Simulation summary

crystal	space group	theory	ΔE_f [eV per atom]
BaS3	P-421m	r2SCAN+rVV10	-1.32
FrLiWO4	I-4, no. 82	r2SCAN+U	-2.35
Cs4Sr3Br10	I4/mmm, no. 139	r2SCAN+rVV10	-2.23
ZnCo2F6	P-31m, no. 162	r2SCAN+U	-2.41
Zn2Cr5(PO4)6	P-1, no. 2	r2SCAN+U	-2.40
Hg7P6Br4	P21/c, no. 14	r²SCAN	-0.30
Cr2Sb3	C2/m	r²SCAN	0.00
CdIrF6	R-3, no. 148	r²SCAN	-1.98
Sr4IrAu	P4/mmm	r²SCAN	-0.39
Ca2Sn2Se5	Cmc21, no. 36	r2SCAN+rVV10	-1.20
Sr2PuCl8	C2/m	r2SCAN+U	-2.44
KTl2Np3S8	R3m, no. 160	r2SCAN+rVV10	-1.37
MgCrO(PO4)	C2/c, no. 15	r2SCAN+U	-2.61
Y3Ni4Al2	C2/m	r²SCAN	-0.54
NiHfTeO6	P-31c, no. 163	r2SCAN+U	-1.98
Ca2Co7P4	Pmn21, no. 31	r²SCAN	-0.61
C18H9Cl2F3N4O	P21, no. 4	r2SCAN+rVV10	-0.18
CsSmMnBr6	P312, no. 149	r2SCAN+U+rVV10	-1.81
TaWMo	I4mm, no. 107	r²SCAN	-0.15
Y2Au3Al4Si	P-4m2, no. 115	r²SCAN	-0.69
CuNb2O6	C2/m, no. 12	r²SCAN	-2.37
C2H4ONF	P-1, no. 2	r2SCAN+rVV10	-0.67
Ni2PdZn3	P4/mmm	r²SCAN	-0.35
YAg4Al	F-43m, no. 216	r²SCAN	-0.15
FeV(PO4)2	P1	r2SCAN+U	-2.34
BaAg2Te2Se6	P-1, no. 2	r2SCAN+rVV10	-0.44
HfGe2	Fddd, no. 70	r²SCAN	-0.43
Ce2Ni21B6	Fm-3m	r²SCAN	-0.31
MgRhAu2	I4/mmm, no. 139	r²SCAN	-0.28
Rb3SrCd2Br9	P-3m1	r2SCAN+rVV10	-1.67
EuAg5	P6/mmm	r²SCAN	-0.17
Na4Rh3VS8	R-3m, no. 166	r²SCAN	-1.02